DFT results

Crystal	Symmetry	Case	Method	Work function Φ [eV]
VPt₄Pd₂(110) surface	C2/m	7.0-Å-thick slab	r²SCAN	5.1
Sc₂RuCo(110) surface	Fm3̄m	6.6-Å-thick slab	HSE12s	4.1
Ti2Al	P63/mmc	(10-10) surface, 15.6 Å film	LDA	4.1
Ta₄NbC₅(001) surface	I4/m	6.7-Å-thick slab	HSE12s	3.5
Hf₂Te₃(100) surface	P2₁/m	13.9-Å-thick slab	GGA-PBEsol	4.3
Au₄AgSn(010) surface	C2/m	13.2-Å-thick slab	HSE	4.7
WMo₂O₈	P3̄m1	nanosheet, 2-layer	MS1	5.9
TiNi2Ga	P4/mmm	(110) surface, 4.3 Å film	r²SCAN	4.4
CaZnGe(101̄0) surface	P6̄2m	17.9-Å-thick slab	r2SCAN+SOC	2.8
LuCuAl	P-62m	(10-10) surface, 6.0 Å film	r2SCAN+SOC	3.4
W₂MoGe₃Si₃(110) surface	I4mm	6.9-Å-thick slab	r²SCAN	4.3
PuB₁₂(001) surface	Fm3̄m	11.1-Å-thick slab	HSE	5.2
La3Pd2Au3	Cmcm	(010) surface, 10.5 Å film	WC	2.4
CaYCu₂Ga₄(110) surface	Amm2	7.1-Å-thick slab	HSE	3.1
AlB2-type BaGa₂(112̄0) surface	-	8.7-Å-thick slab	HSE	3.0
Ni3Cu	R-3m	(11-20) surface, 6.2 Å film	BEEF-vdW	4.7
LaIr₂PdAl₄(101̄0) surface	R3̄m	6.1-Å-thick slab	r2SCAN+SOC	3.4
Heusler ScPd₂In(110) surface	-	4.6-Å-thick slab	vdW-DF3-opt1	4.0
HfPt₂Cu	-	(100)-oriented slab, film thickness ca. 8 Å, Miller indices {110} in the underlying tetragonal lattice, Ag substitution at the outermost Cu positions	r²SCAN	4.7
antifluorite K₂IrBr₆(111) surface	-	5.9-Å-thick slab	GGA-PBEsol	5.8
Y6BSe3S2	C2/m	(010) surface, 17.6 Å film	GGA-PBEsol	2.7
WMo₉(110) surface	P4/mmm	4.4-Å-thick slab	GGA-PBEsol	4.5
Sr₂MgZn(110) surface	P4/mmm	5.5-Å-thick slab	HSE	2.6
TlNi₃O₆(010) surface	C2/m	4.2-Å-thick slab	r²SCAN	6.0